First-principles data

r²SCAN run on Sc on Al's site near the interface of amorphous Al2O3 on amorphous InGa3Zn2O8, 0.1 Å into the amorphous InGa3Zn2O8 from interface 1, at a site bonded to 5 O (remark: one site in one model; shallow levels aren't counted) finished: equilibrium charge state over the entire bandgap of amorphous InGa3Zn2O8 = 0.00 e